DFT results

Pt2NiZn (I4/mmm), spins ferromagnetic
functional: DFT-r2SCAN
E$_{form}$: -0.37 eV/atom